DFT results

We ran rev-vdW-DF2 on a bilayer of HfSSe (Se-Hf-S from the bottom) on HfSSe (S-Hf-Se from the bottom) in AbC AbC stacking (site order: bottom to top, uppercase = anion) (remark: not checked against measurements) and found that its VB edge position relative to E_vac on the upper side is -5.883 eV and its energy of the conduction band bottom with the top-side vacuum level set to zero is -5.236 eV.
We ran r²SCAN+rVV10 on CdI2-type bilayer ZnCl2, parallel layers, stacking AbC AbC (site order: bottom to top, uppercase = anion) (remark: not checked against measurements) and found that its E_VBM − E_vac(top) at 0.19 of the way from Γ to M is -8.143 eV, its projected weight of the highest-energy valence band state on layer 1 from the bottom is 50 %, its projected weight of the highest-energy valence band state on layer 2 from the bottom is 50 %, its conduction band edge at Γ with respect to the vacuum level above the slab is -2.944 eV, its fraction of the CBM probability density in layer 1 from the bottom is 50 % and its fraction of the CBM probability density in layer 2 from the bottom is 50 %.
We ran rev-vdW-DF2 with spin-orbit coupling on the bilayer with SnSe2 below and ZrSSe above, AbC AcB stacking, ZrSSe layered S-Zr-Se from the bottom (bottom-up stacking notation, uppercase anions, strained into a commensurate 1×1 cell) (remark: not checked against measurements) and found that its valence-band maximum (VBM) at Γ vs. vacuum above the slab is -5.976 eV, its projected weight of the highest-energy valence band state on layer 1 from the bottom is 80 %, its projected weight of the highest-energy valence band state on layer 2 from the bottom is 20 %, its conduction band minimum at M relative to the top vacuum level is -5.483 eV, its fraction of the CBM probability density in layer 1 from the bottom is 63 % and its fraction of the CBM probability density in layer 2 from the bottom is 37 %.
When a bilayer of PtSSe (Se-Pt-S from the bottom) on H-MoTe2 in AbA BcA stacking (sites lettered from the bottom, anions in capitals, strained to a common lattice) is calculated with LDA (remark: not checked against measurements), the VB edge position relative to E_vac on the upper side is -5.995 eV and the energy of the conduction band bottom with the top-side vacuum level set to zero is -5.087 eV.
When a bilayer of GaSe-type GaInS2 (S-Ga-In-S from the bottom) on ZrS2 in AbC AbbA stacking (sites lettered from the bottom, anions in capitals, strained to a common lattice) is calculated with LDA (remark: not checked against measurements), the VB edge position relative to E_vac on the upper side is -6.625 eV and the energy of the conduction band bottom with the top-side vacuum level set to zero is -5.920 eV.
When SnSSe on ZrS2 with the Se plane at the interface (Se-Sn-S upward), AbC AbC stacking (bottom-up stacking notation, uppercase anions, strained into a commensurate 1×1 cell) is calculated with r²SCAN+rVV10 (remark: not checked against measurements), the valence-band maximum (VBM) at Γ vs. vacuum above the slab is -6.586 eV, the projected weight of the highest-energy valence band state on layer 1 from the bottom is 1 %, the projected weight of the highest-energy valence band state on layer 2 from the bottom is 99 %, the conduction band minimum at M relative to the top vacuum level is -5.576 eV, the fraction of the CBM probability density in layer 1 from the bottom is 85 % and the fraction of the CBM probability density in layer 2 from the bottom is 15 %.
We ran PBEsol with spin-orbit coupling on monolayer TaOClBr of NbOI2 type, Cl-top and Br-bottom (initialized with a polar distortion and relaxed) (remark: not checked against measurements; it has no polar well) and found that its valence band maximum relative to the vacuum above (at 0.50 of the way from X to S) is -5.710 eV and its CBM energy at the Y point referenced to the top-surface vacuum level is -4.898 eV.
When a parallel bilayer of MgBr2 in AbC AbC stacking (sites lettered from the bottom, anions in capitals) is calculated with rev-vdW-DF2 (remark: not checked against measurements), the VB edge position relative to E_vac on the upper side is -7.488 eV and the energy of the conduction band bottom with the top-side vacuum level set to zero is -2.946 eV.
We ran r²SCAN on monolayer NbOClI of NbOI2 type, Cl-top and I-bottom (initialized with a polar distortion and relaxed) (remark: not checked against measurements) and found that its VB edge position relative to E_vac on the upper side is -6.353 eV and its energy of the conduction band bottom with the top-side vacuum level set to zero is -5.278 eV.
We ran rev-vdW-DF2 with spin-orbit coupling on 2L In2S3 (α-In2Se3 type, fourfold sides inward, AcBbA BcCaB) (at 2 GPa vertical pressure, sites listed from the bottom up, capitals for anions) (remark: not checked against measurements; a layer's own planes slip at some shifts, so it may keep its form only by symmetry) and found that its E_VBM − E_vac(top) at 0.29 of the way from Γ to M is -7.201 eV, its projected weight of the highest-energy valence band state on layer 1 from the bottom is 98 %, its projected weight of the highest-energy valence band state on layer 2 from the bottom is 2 %, its conduction band edge at Γ with respect to the vacuum level above the slab is -6.294 eV, its fraction of the CBM probability density in layer 1 from the bottom is 46 % and its fraction of the CBM probability density in layer 2 from the bottom is 54 %.
When a bilayer of MoSiGeN4 (N-Si-N-Mo-N-Ge-N from the bottom) on WSi2N4 in AbBcBbA BaAcAaB stacking (bottom-up stacking notation, uppercase anions, strained into a commensurate 1×1 cell) is calculated with r²SCAN+rVV10 (remark: not checked against measurements), the valence-band maximum (VBM) at Γ vs. vacuum above the slab is -5.701 eV, the projected weight of the highest-energy valence band state on layer 1 from the bottom is 96 %, the projected weight of the highest-energy valence band state on layer 2 from the bottom is 4 %, the CBM energy at the K point referenced to the top-surface vacuum level is -4.265 eV, the fraction of the CBM probability density in layer 1 from the bottom is 0.00 % and the fraction of the CBM probability density in layer 2 from the bottom is 100 %.
We ran rev-vdW-DF2 on a bilayer of α-In2Se3-type In2Te3 (fourfold side down) on α-In2Se3-type In2Te3 (fourfold side up) in AcBbA BcCaB stacking (sites lettered from the bottom, anions in capitals) (remark: not checked against measurements; a layer's own planes slip at some shifts, so it may keep its form only by symmetry) and found that its VB edge position relative to E_vac on the upper side is -5.631 eV and its energy of the conduction band bottom with the top-side vacuum level set to zero is -5.288 eV.
We ran rev-vdW-DF2 on a bilayer of H-MoSeTe (Te-Mo-Se from the bottom) on H-MoSeTe (Se-Mo-Te from the bottom) in AbA BcB stacking (site order: bottom to top, uppercase = anion) (remark: not checked against measurements) and found that its VB edge position relative to E_vac on the upper side is -5.714 eV and its energy of the conduction band bottom with the top-side vacuum level set to zero is -4.564 eV.
When parallel bilayer of ZnBr2 in the CdI2 structure on ZrSe2, stacking AbC–BcA (bottom-up stacking notation, uppercase anions, strained into a commensurate 1×1 cell) is calculated with rev-vdW-DF2 (remark: not checked against measurements), the VB edge position relative to E_vac on the upper side is -5.658 eV and the energy of the conduction band bottom with the top-side vacuum level set to zero is -5.289 eV.
We ran LDA on a CuInP2Se6 monolayer isostructural with monolayer CuInP2S6 (-2% isotropic in-plane strain, structural relaxation from a polar state, polarization directed upward) (remark: not checked against measurements; another form is lower than the polar one) and found that its VB edge position relative to E_vac on the upper side is -5.307 eV and its energy of the conduction band bottom with the top-side vacuum level set to zero is -4.318 eV.
When a 6-layer stack of MoS2 in AbA BcB CaC BcB CaC AbA stacking (sites lettered from the bottom, anions in capitals) is calculated with rev-vdW-DF2 with spin-orbit coupling (remark: not checked against measurements), the valence-band maximum (VBM) at Γ vs. vacuum above the slab is -5.596 eV, the projected weight of the highest-energy valence band state on layer 1 from the bottom is 1 %, the projected weight of the highest-energy valence band state on layer 2 from the bottom is 10 %, the projected weight of the highest-energy valence band state on layer 3 from the bottom is 24 %, the projected weight of the highest-energy valence band state on layer 4 from the bottom is 29 % and the projected weight of the highest-energy valence band state on layer 5 from the bottom is 27 %.
We ran r²SCAN+rVV10 on a single NbOF2 sheet adopting the NbOI2 crystal structure (initialized with a polar distortion and relaxed) (remark: not checked against measurements; another form is lower than the polar one) and found that its valence band maximum relative to the vacuum above (at X) is -6.349 eV and its CBM energy at the Y point referenced to the top-surface vacuum level is -5.810 eV.
When a 6-layer stack of BN in Ab Bc Ca Bc Ca Ab stacking (sites lettered from the bottom, anions in capitals) is calculated with LDA (remark: not checked against measurements), the VB edge position relative to E_vac on the upper side is -5.690 eV and the energy of the conduction band bottom with the top-side vacuum level set to zero is -1.782 eV.
When a CuScP2Se6 monolayer isostructural with monolayer CuInP2S6 (dipole-up state, relaxation started from a polar geometry) is calculated with PBEsol with spin-orbit coupling (remark: not checked against measurements; another form is lower than the polar one), the valence-band maximum (VBM) at Γ vs. vacuum above the slab is -5.465 eV and the CBM energy at the K point referenced to the top-surface vacuum level is -4.160 eV.
When a bilayer of GaSe-type Ga2SSe (S-Ga-Ga-Se from the bottom) on HfS2 in AbC AbbA stacking (bottom-up stacking notation, uppercase anions, strained into a commensurate 1×1 cell) is calculated with rev-vdW-DF2 with spin-orbit coupling (remark: not checked against measurements), the valence-band maximum (VBM) at Γ vs. vacuum above the slab is -5.940 eV, the projected weight of the highest-energy valence band state on layer 1 from the bottom is 0.00 %, the projected weight of the highest-energy valence band state on layer 2 from the bottom is 100 %, the conduction band minimum at M relative to the top vacuum level is -5.061 eV, the fraction of the CBM probability density in layer 1 from the bottom is 99 % and the fraction of the CBM probability density in layer 2 from the bottom is 1 %.
We ran optB86b-vdW on a bilayer of GaSe-type In2SeTe (Se-In-In-Te from the bottom) in AbbA CaaC stacking (site order: bottom to top, uppercase = anion) (remark: not checked against measurements) and found that its VB edge position relative to E_vac on the upper side is -5.248 eV and its energy of the conduction band bottom with the top-side vacuum level set to zero is -4.462 eV.
We ran rev-vdW-DF2 on a bilayer of GaSe-type In2SSe (S-In-In-Se from the bottom) on GaSe-type In2SSe (Se-In-In-S from the bottom) in AbbA CbbC stacking (sites lettered from the bottom, anions in capitals) (remark: not checked against measurements) and found that its VB edge position relative to E_vac on the upper side is -5.939 eV and its energy of the conduction band bottom with the top-side vacuum level set to zero is -4.849 eV.
When the bilayer with PtSe2 below and SnSSe above, AbC AcB stacking, SnSSe layered S-Sn-Se from the bottom (bottom-up stacking notation, uppercase anions, strained into a commensurate 1×1 cell) is calculated with LDA (remark: not checked against measurements; rough, as the gap is nearly or fully closed), the VB edge position relative to E_vac on the upper side is -5.347 eV and the energy of the conduction band bottom with the top-side vacuum level set to zero is -5.350 eV.
When 2D TaOBrI of NbOI2 type with alternating Br–I bridge order and metal pairing across Br (initialized with a polar distortion and relaxed) is calculated with r²SCAN+rVV10 (remark: not checked against measurements; it has no polar well), the valence band maximum relative to the vacuum above (at X) is -5.560 eV and the CBM energy at the Y point referenced to the top-surface vacuum level is -4.420 eV.
When an antiparallel-oriented InTe bilayer (GaSe-type), AbbA-BaaB (site order: bottom to top, uppercase = anion) is calculated with LDA (remark: not checked against measurements), the VB edge position relative to E_vac on the upper side is -5.207 eV and the energy of the conduction band bottom with the top-side vacuum level set to zero is -4.288 eV.
We ran rev-vdW-DF2 on a 4-layer stack of GaSe in AbbA CaaC AbbA BaaB stacking (sites lettered from the bottom, anions in capitals) (remark: not checked against measurements) and found that its VB edge position relative to E_vac on the upper side is -5.437 eV and its energy of the conduction band bottom with the top-side vacuum level set to zero is -4.409 eV.
We ran r²SCAN+rVV10 on a parallel bilayer of CdI2-type ZnBr2 on SnS2, strained to a common lattice, AbC AbC stacked (bottom-up stacking notation, uppercase anions, strained into a commensurate 1×1 cell) (remark: not checked against measurements) and found that its E_VBM − E_vac(top) at 0.32 of the way from Γ to M is -7.073 eV, its projected weight of the highest-energy valence band state on layer 1 from the bottom is 96 %, its projected weight of the highest-energy valence band state on layer 2 from the bottom is 4 %, its conduction band minimum at M relative to the top vacuum level is -5.097 eV, its fraction of the CBM probability density in layer 1 from the bottom is 98 % and its fraction of the CBM probability density in layer 2 from the bottom is 2 %.
We ran r²SCAN+rVV10 on a bilayer of BiTeBr (Te-Bi-Br from the bottom) in AbC AbC stacking (site order: bottom to top, uppercase = anion) (remark: not checked against measurements) and found that its VB maximum position w.r.t. the vacuum above the slab (at 0.24 of the Γ→K segment) is -6.752 eV, its projected weight of the highest-energy valence band state on layer 1 from the bottom is 5 %, its projected weight of the highest-energy valence band state on layer 2 from the bottom is 95 %, its conduction band edge at Γ with respect to the vacuum level above the slab is -5.556 eV, its fraction of the CBM probability density in layer 1 from the bottom is 93 % and its fraction of the CBM probability density in layer 2 from the bottom is 7 %.
When a 5-layer stack of InSe in AbbA BccB CaaC BccB CaaC stacking (site order: bottom to top, uppercase = anion) is calculated with rev-vdW-DF2 (remark: not checked against measurements), the VB edge position relative to E_vac on the upper side is -5.590 eV and the energy of the conduction band bottom with the top-side vacuum level set to zero is -5.073 eV.
We ran HSE06 on r²SCAN+rVV10 geometries on the SnS-type monolayer PbGeS2 with Ge and S in the upper half and Pb and S in the lower half (initialized with a polar distortion and relaxed) (remark: not checked against measurements; another form is lower than the polar one) and found that its valence band maximum relative to the vacuum above, at 0.80 of the way from Γ to X is -5.666 eV and its CBM energy at the Y point referenced to the top-surface vacuum level is -3.829 eV.
We ran LDA on a bilayer of GaSe-type Ga2SeTe (Te-Ga-Ga-Se from the bottom) on SnSe2 in AbC BccB stacking (sites lettered from the bottom, anions in capitals, strained to a common lattice) (remark: not checked against measurements; rough, as the gap is nearly or fully closed) and found that its VB edge position relative to E_vac on the upper side is -5.308 eV and its energy of the conduction band bottom with the top-side vacuum level set to zero is -5.426 eV.
When a bilayer of ZrSSe (S-Zr-Se from the bottom) on PtSe2 in AbC AcB stacking (sites lettered from the bottom, anions in capitals, strained to a common lattice) is calculated with optB86b-vdW (remark: not checked against measurements), the VB edge position relative to E_vac on the upper side is -5.741 eV and the energy of the conduction band bottom with the top-side vacuum level set to zero is -5.362 eV.